Relaxed structures from a DFT study of these cases:
- N on O's site with added H near the interface of amorphous Al2O3 on amorphous InGa3Zn2O8
- N on O's site near the interface of amorphous Al2O3 on amorphous InGa3Zn2O8

They can include metastable forms and reference structures, such as a clean host or a free molecule. Learned potentials proposed many of the starting structures, and made any amorphous part.

A periodic cell (Al52Ga30HIn10NO157Zn20, charge +6), relaxed in HSE06:
271
Lattice="11 0 0 0 11 0 0 0 25.3497" pbc="T T T"
In 2.47 3.444 0.107
Ga 8.537 3.999 0.076
Ga 5.294 4.981 0.344
Zn 3.831 0.755 0.798
O 7.614 8.973 0.862
O 9.074 5.547 0.952
Ga 9.429 9.041 0.997
Zn 8.156 1.076 1.128
O 5.856 3.222 1.115
O 6.239 6.497 1.107
Ga 3.128 7.078 1.093
O 1.416 7.738 1.209
In 0.05 6.154 1.274
Zn 0.014 2.677 1.445
O 3.705 5.307 1.408
O 9.04 2.833 1.46
O 3.042 2.385 1.775
Zn 1.27 10.409 1.847
O 9.35 10.685 1.905
O 3.173 10.442 2.018
O 6.673 0.713 2.341
O 9.887 7.805 2.321
O 0.649 1.186 2.55
O 0.224 4.417 2.503
O 4.184 7.802 2.451
Zn 8.404 6.488 2.57
Ga 5.963 2.367 2.723
Ga 5.748 6.925 2.862
In 7.227 9.842 3.061
Zn 9.209 3.652 3.201
Ga 2.278 1.83 3.341
Ga 3.853 9.423 3.302
O 7.224 7.81 3.428
Ga 10.181 0.371 3.494
Zn 4.014 4.559 3.489
O 0.44 9.906 3.732
O 4.556 2.666 3.905
O 7.264 2.961 3.926
O 0.971 6.799 3.935
Ga 10.792 8.166 3.868
Ga 0.974 4.896 4.113
O 8.824 5.318 4.113
O 5.633 5.528 4.059
O 5.418 9.784 4.173
O 9.719 1.99 4.361
O 1.522 3.026 4.492
O 2.985 0.587 4.58
O 8.578 10.765 4.561
O 2.781 5.231 4.868
O 3.163 8.784 4.962
Ga 7.887 1.563 5.073
In 7.199 4.641 5.246
Zn 1.805 10.171 5.217
Ga 4.492 1.424 5.304
Zn 2.303 7.078 5.412
O 9.804 8.046 5.375
H 5.184 6.593 5.485
O 6.21 0.991 5.801
O 0.116 4.799 5.824
Zn 9.712 6.172 5.804
Ga 5.004 9.001 5.822
Zn 10.319 3.026 5.917
In 2.24 3.752 6.302
O 5.149 7.188 6.262
O 8.294 2.944 6.38
In 8.988 9.659 6.385
O 6.918 9.155 6.614
O 0.635 10.154 6.746
O 3.688 2.302 6.767
O 5.221 4.442 6.791
O 8.03 5.769 6.884
O 1.555 7.315 7.223
O 4.577 10.222 7.162
O 0.767 2.535 7.295
Zn 6.911 7.328 7.272
Ga 6.402 10.831 7.408
O 8.264 0.282 7.578
Zn 1.285 0.686 7.604
N 4.71 4.837 7.803
O 3.461 5.054 7.781
Ga 0.565 8.675 7.92
O 9.733 8.559 8.036
In 7.911 2.244 8.312
Ga 4.185 1.766 8.431
O 5.955 1.341 8.587
Zn 2.653 6.814 8.676
O 2.929 0.442 8.776
Zn 8.448 5.291 8.81
Ga 0.151 2.777 9.049
O 4.084 7.992 9.03
Ga 3.998 9.822 9.017
O 9.493 3.476 9.137
O 7.359 7.258 9.219
O 0.019 0.924 9.315
O 7.104 3.902 9.573
Ga 9.051 7.978 9.618
O 5.785 9.944 9.645
O 1.034 9.088 9.671
O 4.134 3.05 9.784
Ga 5.411 4.384 9.81
O 1.38 3.842 9.872
O 9.75 6.299 9.945
Ga 9.68 0.135 10.339
In 5.723 7.93 10.34
Zn 1.603 10.945 10.258
O 8.196 1.26 10.377
O 1.928 6.529 10.52
Zn 6.311 0.532 10.553
O 4.947 5.873 10.667
O 9.142 9.42 10.759
Ga 2.683 3.089 10.97
In 0.17 5.266 10.971
O 3.154 9.776 10.958
In 8.578 3.111 11.295
Ga 1.896 8.376 11.28
O 2.226 1.431 11.488
Ga 3.38 5.994 11.609
O 10.777 0.008 11.873
O 10.527 3.367 11.863
O 5.309 1.079 12.084
O 3.176 4.299 12.243
O 8.157 4.863 12.273
O 6.172 7.876 12.311
Zn 3.723 0.025 12.378
Zn 7.709 6.661 12.586
O 3.138 7.503 12.585
O 0.497 8.226 12.6
Ga 9.961 9.378 12.596
Ga 1.038 0.948 12.86
O 0.391 5.426 13.043
O 8.56 8.317 13.215
O 8.231 1.798 13.4
Ga 6.336 1.6 13.536
O 6.22 3.516 13.56
Al 10.863 3.813 13.612
O 2.19 10.748 13.596
Zn 4.468 4.27 13.739
Ga 6.835 8.909 13.699
Al 7.795 4.262 13.911
Al 0.645 6.925 13.87
O 0.805 2.332 13.968
O 6.488 10.636 14.118
Al 3.544 7.417 14.316
O 9.932 10.342 14.301
O 4.69 6.097 14.429
O 9.381 3.844 14.596
O 7.587 5.865 14.719
Ga 9.236 1.021 14.806
O 2.078 6.534 14.863
O 10.418 7.315 15.032
O 3.516 9.048 15.01
O 6.255 8.02 15.231
O 5.58 1.69 15.336
Al 2.263 10.362 15.342
O 3.423 3.744 15.361
Al 10.19 9.064 15.534
O 0.691 4.112 15.666
Al 5.931 6.253 15.687
Al 6.358 0.198 15.806
Al 1.183 2.321 15.8
Al 2.235 5.007 15.779
Al 8.876 6.678 15.77
O 2.337 1.021 15.99
O 10.415 1.865 16.107
O 0.769 9.626 16.074
O 8.076 0.448 16.159
Al 4.821 3.052 16.241
O 8.691 8.453 16.219
Al 9.878 3.654 16.414
O 5.905 4.495 16.473
Al 4.236 9.058 16.642
O 9.206 5.293 16.837
Al 7.024 8.538 16.793
O 5.764 9.897 16.782
O 8.191 3.019 17.041
O 4.28 7.357 16.983
O 7.094 6.615 17.155
Al 7.494 4.639 17.33
O 2.995 10.105 17.311
O 2.405 5.319 17.492
Al 8.201 1.39 17.661
O 4.373 2.174 17.681
O 1.61 2.583 17.74
Al 2.814 1.045 17.849
Al 1.211 9.591 17.838
Al 3.018 6.878 18.112
O 1.581 7.894 18.234
O 10.511 3.597 18.313
O 6.691 0.775 18.364
Al 1.365 4.298 18.546
O 7.251 8.74 18.522
O 10.517 9.191 18.524
O 1.187 0.239 18.626
Al 0.134 1.833 18.637
O 9.549 0.916 18.702
Al 7.554 7.008 18.921
O 7.752 4.814 19.081
O 9.282 6.853 19.131
Al 5.238 1.67 19.167
Al 9.655 5.055 19.201
Al 10.991 7.523 19.158
O 0.434 5.684 19.31
Al 6.604 10.201 19.398
O 3.622 0.855 19.568
Al 9.653 10.321 19.556
O 3.721 6.784 19.703
O 5.055 9.336 19.786
O 2.407 4.13 20.027
O 6.226 6.524 19.972
O 6.042 3.016 20.136
O 0.802 1.94 20.325
Al 6.381 4.805 20.426
O 8.111 10.12 20.406
Al 1.287 0.204 20.606
O 5.851 0.537 20.622
Al 5.128 7.782 20.679
Al 4.1 10.507 20.708
Al 3.219 5.53 20.788
O 2.405 9.805 20.759
O 9.834 4.714 20.946
O 0.342 7.694 20.87
O 10.702 10.506 20.931
Al 1.733 3.05 21.266
Al 6.617 1.895 21.434
Al 0.31 5.868 21.435
O 4.711 4.878 21.518
Al 1.979 8.156 21.627
O 2.045 6.28 21.806
O 8.323 2.153 21.936
O 6.429 8.256 21.873
O 7.348 4.856 21.967
O 3.846 8.025 21.994
Al 7.723 9.358 21.965
O 3.2 2.515 22.132
Al 8.851 3.883 22.105
O 0.881 4.051 22.354
O 1.437 0.579 22.535
O 9.272 8.838 22.627
Al 10.714 9.909 22.57
O 4.305 10.803 22.573
Al 4.476 3.583 22.676
O 5.813 2.465 22.889
Al 3.085 0.973 23.005
O 7.283 10.794 23.015
O 10.561 6.14 23.108
O 1.081 8.858 23.087
Al 8.553 1.05 23.366
Al 6.855 5.746 23.398
O 10.118 0.296 23.628
Al 9.55 7.431 23.646
Al 4.401 7.837 23.624
O 9.443 3.909 23.784
Al 0.124 4.517 23.825
Al 5.654 10.595 23.773
O 5.344 6.39 24.05
O 7.886 7.004 24.095
Al 0.81 0.845 24.31
O 4.278 3.817 24.431
O 5.548 8.956 24.449
O 2.654 1.29 24.643
O 6.872 4.377 24.601
O 7.814 1.857 24.741
Al 6.085 2.491 24.733
O 3.032 7.88 24.743
O 0.485 2.517 24.935
Al 1.281 8.603 24.859
O 5.356 0.845 24.969
O 10.383 8.147 25.039
O 1.13 5.051 25.167
Al 6.71 7.803 25.245
O 0.959 10.318 25.33

A periodic cell (Al52Ga30HIn10NO157Zn20, charge +5, net moment 1 μB), relaxed in HSE06:
271
Lattice="11 0 0 0 11 0 0 0 25.3497" pbc="T T T"
O 1.06 10.343 0.006
In 2.419 3.467 0.129
Ga 8.578 4.004 0.091
Ga 5.28 5.007 0.318
Zn 3.901 0.512 0.706
O 9.082 5.602 0.876
O 7.599 9.033 0.873
Ga 3.091 7.195 0.993
Ga 9.409 9.09 1.004
O 6.27 6.532 1.073
Zn 8.207 1.109 1.168
O 5.744 3.166 1.153
O 3.69 5.483 1.235
O 1.364 7.775 1.158
In 0.037 6.147 1.394
O 9.019 2.879 1.503
Zn 0.041 2.684 1.636
Zn 1.241 10.445 1.881
O 9.46 10.741 1.86
O 2.785 3.03 2.113
O 3.16 10.76 2.247
O 9.777 7.797 2.299
O 4.192 8.01 2.275
O 6.74 0.708 2.369
Zn 8.229 6.521 2.444
O 0.08 4.42 2.61
O 0.754 1.178 2.679
Ga 5.906 2.312 2.789
Ga 5.585 6.898 2.797
Zn 3.708 4.476 3.109
In 7.183 9.86 3.165
Zn 9.065 3.703 3.266
Ga 3.836 9.475 3.329
O 7.011 7.839 3.43
Ga 10.197 0.374 3.511
Ga 2.404 1.794 3.517
O 5.413 5.299 3.633
O 0.404 9.823 3.69
O 0.892 6.768 3.84
O 4.421 2.12 3.886
Ga 10.677 8.118 3.854
O 8.513 5.383 4.03
O 7.101 2.961 4.072
O 9.668 2.012 4.242
Ga 0.921 4.818 4.189
O 5.32 10.014 4.276
O 8.625 10.731 4.594
O 1.492 2.97 4.654
O 2.752 5.214 4.774
O 3.203 8.653 4.904
O 2.762 0.497 4.978
Ga 7.913 1.581 5.12
In 6.821 4.809 5.148
Zn 1.699 9.879 5.197
Ga 4.59 1.006 5.394
Zn 2.169 7.016 5.351
O 9.698 8.014 5.35
Zn 9.529 6.109 5.695
O 10.948 4.824 5.767
Ga 5.057 8.952 5.831
Zn 10.489 2.926 5.884
O 6.353 0.895 5.965
O 5.358 7.119 6.012
H 4.601 6.532 6.064
In 2.536 3.734 6.295
O 8.573 2.696 6.46
In 9.014 9.64 6.455
O 5.276 4.29 6.637
O 6.916 9.083 6.613
O 3.747 2.096 6.782
O 7.944 5.682 6.826
O 0.704 10.216 6.796
Zn 1.9 0.786 7.019
O 4.59 10.205 7.116
O 1.638 7.398 7.186
O 0.97 2.526 7.258
Zn 6.945 7.272 7.305
Ga 6.449 10.69 7.6
N 4.87 4.859 7.715
O 3.528 5.092 7.684
O 8.309 0.05 7.876
Ga 0.632 8.734 7.935
O 9.813 8.454 8.017
In 7.987 2.131 8.309
Ga 4.284 1.775 8.483
Zn 2.75 6.744 8.593
O 6.027 1.318 8.66
Zn 8.561 5.214 8.658
O 3.022 0.424 8.763
Ga 0.248 2.674 8.948
O 4.161 7.978 8.949
Ga 4.006 9.8 9.033
O 9.591 3.442 9.073
O 7.41 7.26 9.213
O 10.987 0.9 9.352
O 7.171 3.909 9.486
Ga 5.454 4.43 9.602
Ga 9.114 7.934 9.616
O 5.846 9.938 9.566
O 1.052 9.097 9.699
O 4.204 3.057 9.802
O 1.42 3.789 9.84
O 9.765 6.223 9.926
Zn 1.593 10.989 10.086
Ga 9.655 0.134 10.342
In 5.77 7.902 10.311
O 8.194 1.292 10.469
O 1.992 6.536 10.46
Zn 6.334 0.532 10.575
O 4.995 5.855 10.608
O 9.174 9.385 10.757
Ga 2.729 3.074 10.941
In 0.265 5.236 10.894
O 3.214 9.745 10.92
In 8.62 3.261 11.079
Ga 1.928 8.376 11.256
O 2.233 1.407 11.443
Ga 3.436 5.988 11.559
O 10.524 3.375 11.828
O 10.683 0.044 11.943
O 5.315 1.006 12.113
O 3.164 4.307 12.218
Zn 3.681 0.018 12.339
O 8.11 4.775 12.313
O 6.2 7.856 12.292
Zn 7.687 6.571 12.634
O 3.156 7.475 12.579
O 0.535 8.243 12.591
Ga 9.968 9.366 12.594
Ga 1.014 0.984 12.808
O 0.452 5.433 12.984
O 8.595 8.248 13.215
Al 10.874 3.834 13.533
Ga 6.294 1.592 13.567
O 6.139 3.487 13.609
O 2.155 10.775 13.575
O 8.17 1.993 13.691
Zn 4.417 4.264 13.724
Ga 6.884 8.882 13.679
Al 0.694 6.921 13.83
O 0.848 2.385 13.941
Al 7.833 4.028 13.917
O 6.604 10.618 14.121
Al 3.567 7.422 14.319
O 9.874 10.318 14.338
O 4.687 6.078 14.439
O 9.49 3.961 14.618
O 7.609 5.75 14.73
Ga 9.248 1.006 14.886
O 2.1 6.54 14.87
O 10.464 7.292 15.003
O 3.516 9.074 15
O 6.288 7.965 15.195
Al 2.247 10.384 15.309
O 5.554 1.615 15.367
O 3.41 3.726 15.379
Al 10.186 9.029 15.537
Al 5.995 6.179 15.622
Al 8.938 6.606 15.695
Al 6.407 0.157 15.807
Al 1.219 2.359 15.774
O 0.736 4.133 15.762
Al 2.266 5.029 15.809
O 2.336 1.032 15.99
O 10.456 1.887 16.111
O 0.766 9.632 16.065
O 8.104 0.411 16.24
Al 4.826 3.023 16.229
O 8.705 8.356 16.221
Al 9.933 3.688 16.412
O 5.912 4.449 16.468
Al 4.219 9.091 16.647
Al 7.021 8.463 16.778
O 5.786 9.857 16.762
O 9.228 5.314 16.889
O 8.221 3.034 17.032
O 4.237 7.408 16.996
O 7.031 6.572 17.178
Al 7.493 4.644 17.327
O 2.991 10.139 17.33
O 2.429 5.343 17.524
Al 8.193 1.419 17.691
O 4.374 2.185 17.695
O 1.635 2.593 17.777
Al 1.208 9.624 17.826
Al 2.816 1.069 17.852
Al 3.007 6.916 18.123
O 1.564 7.927 18.238
O 10.532 3.619 18.335
O 6.675 0.795 18.379
O 7.228 8.714 18.513
O 10.499 9.23 18.505
O 1.177 0.258 18.645
Al 0.149 1.867 18.648
Al 1.374 4.318 18.552
O 9.554 0.97 18.724
Al 7.536 6.988 18.923
O 7.739 4.827 19.092
Al 10.967 7.564 19.134
Al 5.23 1.689 19.186
Al 9.651 5.077 19.18
O 9.267 6.874 19.154
O 0.429 5.722 19.313
Al 6.589 10.196 19.356
Al 9.665 10.369 19.546
O 3.607 0.891 19.592
O 3.724 6.804 19.709
O 5.019 9.369 19.745
O 6.235 6.545 20.032
O 2.385 4.163 20.06
O 6.046 3.023 20.168
O 0.805 1.967 20.356
O 8.107 10.159 20.355
Al 6.374 4.815 20.455
Al 1.294 0.24 20.601
O 5.838 0.544 20.642
Al 5.11 7.823 20.655
Al 4.104 10.543 20.715
Al 3.212 5.56 20.804
O 0.336 7.753 20.84
O 2.403 9.851 20.786
O 9.842 4.733 20.939
O 10.701 10.561 20.937
Al 1.718 3.087 21.304
Al 0.287 5.939 21.372
Al 6.615 1.895 21.466
O 4.696 4.879 21.527
Al 1.963 8.199 21.619
O 2.016 6.319 21.798
O 6.373 8.398 21.852
Al 7.721 9.427 21.916
O 8.327 2.177 21.958
O 7.351 4.861 21.996
O 3.829 8.047 21.969
Al 8.867 3.902 22.107
O 3.185 2.53 22.16
O 0.885 4.075 22.417
O 1.427 0.61 22.622
O 9.252 8.894 22.585
Al 10.7 9.965 22.573
O 4.29 10.829 22.591
Al 4.468 3.594 22.7
O 5.805 2.469 22.925
O 7.298 10.848 22.989
Al 3.079 1.003 23.053
O 10.531 6.237 23.055
O 1.045 8.894 23.066
Al 8.561 1.089 23.397
Al 6.859 5.737 23.437
Al 9.517 7.51 23.634
Al 4.405 7.855 23.588
O 10.112 0.313 23.676
Al 5.679 10.585 23.721
O 9.468 3.949 23.785
Al 0.096 4.691 23.805
O 5.319 6.385 24.002
O 7.858 7.054 24.071
Al 0.799 0.855 24.381
O 4.248 3.824 24.446
O 5.542 8.968 24.439
O 2.734 1.33 24.732
O 6.867 4.378 24.653
O 3.006 7.989 24.671
O 7.82 1.886 24.77
Al 6.08 2.482 24.78
Al 1.231 8.639 24.829
O 5.412 0.791 24.972
O 10.344 8.272 24.997
O 0.504 2.438 25.126
O 1.06 5.085 25.204
Al 6.721 7.861 25.253

A periodic cell (Al52Ga30HIn10NO157Zn20, charge +5, net moment 1 μB), relaxed in HSE06:
271
Lattice="11 0 0 0 11 0 0 0 25.3497" pbc="T T T"
Ga 8.539 4.024 0.082
In 2.509 3.538 0.15
Ga 5.313 5.038 0.298
Zn 3.86 0.523 0.674
O 9.082 5.606 0.88
O 7.592 9.029 0.921
Ga 3.09 7.194 0.985
Ga 9.405 9.1 1.024
Zn 8.192 1.117 1.141
O 5.755 3.19 1.138
O 6.289 6.541 1.091
O 3.709 5.478 1.209
O 1.373 7.806 1.155
In 0.038 6.175 1.387
O 9.035 2.882 1.466
Zn 0.059 2.743 1.569
O 9.471 10.768 1.826
Zn 1.226 10.454 1.851
O 2.779 3.047 2.117
O 3.144 10.758 2.21
O 6.729 0.704 2.341
O 9.779 7.804 2.318
O 4.196 8.006 2.263
Zn 8.23 6.53 2.472
O 0.739 1.217 2.605
O 0.069 4.444 2.608
Ga 5.904 2.309 2.759
Ga 5.584 6.9 2.805
Zn 3.746 4.452 3.147
Zn 9.082 3.717 3.237
In 7.18 9.861 3.163
Ga 3.833 9.489 3.294
Ga 10.195 0.406 3.474
Ga 2.365 1.817 3.504
O 6.988 7.84 3.486
O 5.417 5.329 3.683
O 0.403 9.859 3.666
O 0.946 6.795 3.841
O 4.42 2.179 3.87
Ga 10.723 8.129 3.856
O 7.112 2.961 4.021
O 8.507 5.376 4.035
O 9.675 2.03 4.236
Ga 0.919 4.855 4.184
O 5.314 10.035 4.244
O 8.627 10.757 4.559
O 1.456 2.974 4.652
O 2.746 5.187 4.751
O 2.76 0.519 4.925
O 3.204 8.695 4.871
Ga 7.915 1.598 5.087
In 6.831 4.752 5.172
Zn 1.7 9.902 5.178
O 9.72 8.036 5.339
Ga 4.569 1.052 5.369
Zn 2.323 7.002 5.355
Zn 9.521 6.131 5.679
O 10.944 4.852 5.764
Ga 5.057 9.014 5.812
O 6.337 0.939 5.921
Zn 10.47 2.961 5.872
In 2.514 3.738 6.287
O 8.513 2.777 6.416
In 9.061 9.681 6.428
O 5.085 7.277 6.466
O 6.962 9.149 6.533
O 5.222 4.285 6.615
O 3.707 2.081 6.778
O 7.921 5.72 6.806
O 0.699 10.226 6.778
Zn 1.877 0.8 7.028
O 4.608 10.261 7.112
Zn 6.977 7.344 7.244
O 1.659 7.413 7.168
O 0.937 2.532 7.253
H 4.626 7.404 7.329
Ga 6.468 10.741 7.53
N 4.829 4.851 7.697
O 3.478 5.038 7.72
O 8.32 0.113 7.807
Ga 0.643 8.737 7.92
O 9.82 8.486 8.008
In 7.985 2.169 8.28
Ga 4.279 1.759 8.471
O 6.032 1.321 8.639
Zn 2.679 6.699 8.61
Zn 8.525 5.263 8.656
O 3.012 0.415 8.764
O 4.136 7.958 8.899
Ga 0.234 2.683 8.951
Ga 4.01 9.798 9.022
O 9.578 3.461 9.056
O 7.423 7.287 9.176
O 10.988 0.908 9.359
O 7.157 3.932 9.469
Ga 5.429 4.429 9.569
Ga 9.122 7.963 9.607
O 5.837 9.92 9.563
O 1.053 9.09 9.694
O 4.203 3.039 9.793
O 1.415 3.79 9.841
O 9.763 6.244 9.914
Zn 1.59 10.983 10.093
In 5.776 7.892 10.291
Ga 9.665 0.159 10.372
O 8.189 1.298 10.453
O 1.98 6.527 10.469
Zn 6.337 0.52 10.554
O 4.98 5.861 10.574
O 9.18 9.405 10.758
Ga 2.73 3.066 10.933
In 0.245 5.233 10.885
O 3.223 9.723 10.91
In 8.591 3.268 11.06
Ga 1.923 8.369 11.261
O 2.239 1.4 11.445
Ga 3.438 5.98 11.555
O 10.508 3.35 11.794
O 10.699 0.045 11.958
O 5.32 0.999 12.094
O 3.179 4.298 12.206
Zn 3.69 0.004 12.331
O 8.146 4.774 12.323
O 6.2 7.836 12.277
O 3.162 7.466 12.571
O 0.533 8.224 12.596
Ga 9.973 9.359 12.6
Zn 7.692 6.561 12.651
Ga 1.034 0.986 12.825
O 0.439 5.409 12.975
O 8.593 8.244 13.201
Ga 6.301 1.588 13.548
Al 10.843 3.809 13.489
O 6.158 3.482 13.578
O 2.168 10.764 13.578
O 8.18 1.981 13.687
Zn 4.433 4.249 13.716
Ga 6.88 8.87 13.664
Al 0.677 6.892 13.836
O 0.859 2.408 13.939
Al 7.847 4.018 13.927
O 6.601 10.61 14.095
Al 3.558 7.402 14.311
O 9.882 10.294 14.339
O 4.682 6.063 14.45
O 9.51 3.95 14.628
O 7.608 5.732 14.735
Ga 9.245 0.982 14.883
O 2.095 6.511 14.859
O 10.449 7.262 15.009
O 3.504 9.043 15.005
O 6.298 7.953 15.181
O 5.559 1.611 15.346
O 3.416 3.692 15.348
Al 2.245 10.365 15.317
Al 10.19 9.004 15.541
Al 5.99 6.172 15.636
Al 8.923 6.584 15.73
Al 6.404 0.148 15.782
Al 1.213 2.346 15.783
Al 2.298 5.007 15.809
O 0.758 4.12 15.872
O 2.325 1.017 15.984
O 10.453 1.857 16.09
O 0.768 9.605 16.074
O 8.098 0.38 16.228
Al 4.822 3.006 16.224
O 8.708 8.345 16.23
Al 9.929 3.65 16.438
O 5.904 4.436 16.474
Al 4.222 9.077 16.644
O 5.781 9.854 16.737
Al 7.018 8.465 16.766
O 9.208 5.273 16.908
O 8.198 2.99 17.012
O 4.292 7.402 17.018
O 7.05 6.564 17.171
Al 7.486 4.603 17.336
O 2.999 10.136 17.318
O 2.573 5.289 17.513
Al 8.2 1.379 17.687
O 4.372 2.153 17.683
O 1.633 2.553 17.796
Al 1.222 9.589 17.838
Al 2.813 1.042 17.851
Al 3.048 6.888 18.127
O 10.475 3.515 18.343
O 1.63 7.922 18.254
O 6.681 0.77 18.384
Al 1.359 4.309 18.445
O 7.226 8.724 18.497
O 10.528 9.163 18.526
O 1.179 0.223 18.658
O 9.552 0.891 18.717
Al 0.136 1.826 18.668
O 0.358 5.716 18.892
Al 7.537 7.002 18.917
O 7.748 4.781 19.096
Al 9.668 5.081 19.131
Al 10.992 7.477 19.114
Al 5.23 1.662 19.173
O 9.238 6.875 19.212
Al 6.6 10.186 19.375
O 3.613 0.864 19.592
Al 9.665 10.295 19.55
O 3.698 6.805 19.749
O 5.041 9.349 19.78
O 6.217 6.527 19.986
O 6.031 3.014 20.143
O 2.259 4.22 20.062
O 0.785 1.923 20.377
Al 6.386 4.805 20.422
O 8.111 10.102 20.381
Al 1.288 0.2 20.604
O 5.849 0.531 20.643
Al 5.114 7.793 20.665
Al 4.098 10.519 20.723
Al 3.192 5.543 20.818
O 0.401 7.553 20.837
O 2.4 9.818 20.792
O 9.938 4.762 20.922
O 10.707 10.489 20.944
Al 1.674 3.085 21.29
Al 6.624 1.899 21.43
O 4.702 4.869 21.497
Al 0.329 5.86 21.637
Al 1.983 8.153 21.626
O 8.331 2.189 21.919
O 2.081 6.268 21.933
O 6.4 8.298 21.882
Al 7.728 9.366 21.943
O 7.377 4.886 21.964
O 3.843 8.064 21.979
O 3.165 2.547 22.137
Al 8.898 3.924 22.066
O 0.862 4.056 22.454
O 1.432 0.603 22.619
O 9.268 8.844 22.611
Al 10.688 9.952 22.598
O 4.282 10.839 22.595
Al 4.476 3.585 22.661
O 5.808 2.46 22.89
Al 3.077 1.026 23.048
O 7.305 10.821 22.989
O 1.032 8.861 23.055
O 10.53 6.131 23.232
Al 8.543 1.109 23.372
Al 6.861 5.775 23.396
Al 4.417 7.872 23.594
O 10.103 0.341 23.658
Al 9.538 7.47 23.689
Al 5.68 10.604 23.719
O 9.419 3.873 23.774
Al 0.103 4.428 23.961
O 5.322 6.397 24.013
O 7.861 7.06 24.098
Al 0.786 0.913 24.34
O 4.304 3.808 24.419
O 5.558 8.985 24.444
O 6.864 4.405 24.619
O 2.695 1.398 24.724
O 3.019 8.02 24.676
O 7.777 1.877 24.751
Al 6.048 2.506 24.752
Al 1.242 8.665 24.824
O 5.368 0.818 24.952
O 0.48 2.588 24.982
O 10.349 8.302 25.021
O 1.102 5.088 25.255
Al 6.726 7.872 25.268
O 1.062 10.39 25.315
